Simulation summary

According to hybrid DFT (HSE06), SnB2TiO6 in R-3 has a computed band gap E$_g$ of 3.15 eV.